First-principles data

Compound	System	Method	Remark	Result
amorphous HfO2 with 6.7 OH per nm²	Hf(NO3)4 adsorbed on a full inhibitor layer of (dimethylamino)trimethylsilane (bound by SiMe3(NMe2) + H* → SiC3H9* + C2H7N; 2.5 per nm²), less one molecule per cell,, 1.19 nm² cell	transition-state theory on optB88-vdW//r2SCAN+rVV10	not checked against measurements; one patch of a glass that a learned potential made; with estimated vibrations	kB T² d ln k_des/dT for molecular desorption at 250 °C 2.07 eV; lg(k_des/s⁻¹), molecular desorption, T = 150 °C -3.2; lg(k_des/s⁻¹), molecular desorption, T = 250 °C 1.6; lg(k_des/s⁻¹), molecular desorption, T = 350 °C 4.8
bare W(110) slab	triethylaluminium adsorbed on a full inhibitor layer of butanethiol (bound by BuSH → C4H9S* + ½ H2; 6.1 per nm²), less one molecule per cell,, A = 1.48 nm² per cell	transition-state theory on r2SCAN+rVV10	not checked against measurements; the reference layer relaxed to a lower form; with estimated vibrations	kB T² d ln k_des/dT for molecular desorption at 250 °C 0.49 eV; log10 of the prefactor of molecular desorption in s⁻¹ at 250 °C 17.5; lg(k_des/s⁻¹), molecular desorption, T = 150 °C 11.7; lg(k_des/s⁻¹), molecular desorption, T = 250 °C 12.8
bare Ru(0001) slab	tetrakis(dimethylamido)hafnium adsorbed on a full inhibitor layer of 1,2-ethanedithiol (bound by ethanedithiol → C2H5S2* + ½ H2; 3.2 per nm²), less one molecule per cell,, A = 1.57 nm² per cell	transition-state theory on optB88-vdW//r2SCAN+rVV10	not checked against measurements; with estimated vibrations	kB T² d ln k_des/dT for molecular desorption at 250 °C 1.17 eV; lg(k_des/s⁻¹), molecular desorption, T = 150 °C 5.2; lg(k_des/s⁻¹), molecular desorption, T = 250 °C 7.9; lg(k_des/s⁻¹), molecular desorption, T = 350 °C 9.6
non-crystalline SiO2 with 4.1 surface OH groups per square nanometer	tricarbonyl(trimethylenemethane)ruthenium adsorbed on a full inhibitor layer of (dimethylamino)dimethyl(octyl)silane (bound by SiMe2(nOct)(NMe2) + H* → SiC10H23* + C2H7N; 2.8 per nm²), A = 1.45 nm² per cell	transition-state theory on r2SCAN+rVV10	not checked against measurements; one patch of a glass that a learned potential made; the slab has a lower form; with estimated vibrations	kB T² d ln k_des/dT for molecular desorption at 250 °C 0.64 eV; log10 of the prefactor of molecular desorption in s⁻¹ at 250 °C 17.6; lg(k_des/s⁻¹), molecular desorption, T = 150 °C 9.9; lg(k_des/s⁻¹), molecular desorption, T = 250 °C 11.4; lg(k_des/s⁻¹), molecular desorption, T = 350 °C 12.4
amorphous Al2O3 with a surface F density of 7.2 nm⁻²	bis(ethylcyclopentadienyl)ruthenium adsorbed, A = 1.11 nm² per cell	transition-state theory on optB88-vdW//r2SCAN+rVV10	not checked against measurements; one patch of a glass that a learned potential made; the slab has a lower form	kB T² d ln k_des/dT for molecular desorption at 250 °C 1.29 eV; lg(k_des/s⁻¹), molecular desorption, T = 150 °C 2.2; lg(k_des/s⁻¹), molecular desorption, T = 250 °C 5.2; lg(k_des/s⁻¹), molecular desorption, T = 350 °C 7.2; lg(k_des/s⁻¹), molecular desorption, T = 450 °C 8.6
amorphous MoO3 with 4.1 OH per nm² (a model of molybdenum's native oxide)	bis(cyclopentadienyl)ruthenium adsorbed, 1.46 nm² cell	transition-state theory on r2SCAN+rVV10	not checked against measurements; a structure isn't fully relaxed; an electron probably moves on adsorption; one patch of a glass that a learned potential made; the adsorbed molecule is an ion	kB T² d ln k_des/dT for molecular desorption at 250 °C 0.98 eV; log10 of the prefactor of molecular desorption in s⁻¹ at 250 °C 15.8; lg(k_des/s⁻¹), molecular desorption, T = 150 °C 4.1; lg(k_des/s⁻¹), molecular desorption, T = 250 °C 6.4; lg(k_des/s⁻¹), molecular desorption, T = 350 °C 7.9; lg(k_des/s⁻¹), molecular desorption, T = 450 °C 8.9
bare Cu(100)	MoCl5 adsorbed on a full inhibitor layer of butanethiol (bound by BuSH → C4H9S* + ½ H2; 5.9 per nm²), less one molecule per cell,, 1.01 nm² cell	transition-state theory on optB88-vdW//r2SCAN+rVV10	not checked against measurements; it binds more strongly between the inhibitors; the adsorbed precursor is ionized, so this holds only at about one per cell; the reference layer relaxed to a lower form; with estimated vibrations	kB T² d ln k_des/dT for molecular desorption at 400 °C 1.66 eV; lg(k_des/s⁻¹), molecular desorption, T = 250 °C 0.9; lg(k_des/s⁻¹), molecular desorption, T = 400 °C 4.4; lg(k_des/s⁻¹), molecular desorption, T = 550 °C 6.7
pristine (100) surface of TiN	MoO2Cl2 adsorbed on a full inhibitor layer of octylphosphonic acid (bound by OctPO3H2 → PC8H18O3* + ½ H2; 5.0 per nm²), less one molecule per cell,, A = 1.78 nm² per cell	transition-state theory on rev-vdW-DF2//r2SCAN+rVV10	not checked against measurements; its electronic state is in doubt; with estimated vibrations	kB T² d ln k_des/dT for molecular desorption at 400 °C 0.57 eV; lg(k_des/s⁻¹), molecular desorption, T = 250 °C 10.9; lg(k_des/s⁻¹), molecular desorption, T = 400 °C 12.2; lg(k_des/s⁻¹), molecular desorption, T = 550 °C 12.9
clean c-TaN(100), distorted	HfCl4 adsorbed on a full inhibitor layer of 3-hexyne (bound by hexyne → C6H9* + ½ H2; 3.2 per nm²), A = 1.54 nm² per cell	transition-state theory on optB88-vdW//r2SCAN+rVV10	not checked against measurements; its electronic state is in doubt; the ideal slab's distortion is peculiar to this cell; with estimated vibrations	kB T² d ln k_des/dT for molecular desorption at 250 °C 0.49 eV; lg(k_des/s⁻¹), molecular desorption, T = 150 °C 10.6; lg(k_des/s⁻¹), molecular desorption, T = 250 °C 11.8; lg(k_des/s⁻¹), molecular desorption, T = 350 °C 12.5
bare Mo(110) slab	MoO2Cl2 adsorbed on a full inhibitor layer of (dimethylamino)dimethyl(octyl)silane (bound by SiMe2(nOct)(NMe2) → SiC12H28N* + ½ H2; 2.6 per nm²), A = 1.54 nm² per cell	transition-state theory on rev-vdW-DF2//r2SCAN+rVV10	not checked against measurements; the adsorbed precursor is ionized, so this holds only at about one per cell; with estimated vibrations	kB T² d ln k_des/dT for molecular desorption at 400 °C 0.99 eV; lg(k_des/s⁻¹), molecular desorption, T = 250 °C 6.9; lg(k_des/s⁻¹), molecular desorption, T = 400 °C 9.0; lg(k_des/s⁻¹), molecular desorption, T = 550 °C 10.4